Computed values

## V₂BaP₂ (space group I4/mmm), Cr substitutional on vanadium (Cr_V), 1 in every 10 substituted
r2SCAN+rVV10 results
DOS near E_F (about ±0.4 eV): 0.624 states/eV per atom

## (010) ordered CdSe₀.₅Te₀.₅ surface (space group Cm), 8.9-Å-thick slab
HSE06 results
calculated bandgap: 2.2 eV

## In6AsSb5 (space group P1), Pb substituting for In (site 3 of 6), 1 in 18
HSE06 results
remark: doubtful: it includes the strain energy of another functional's geometry
substitutional energy: 1.2 eV

## Be₂GeSiAs₂P₂ (space group P1)
PBEsol results
E_form: -0.3 eV atom⁻¹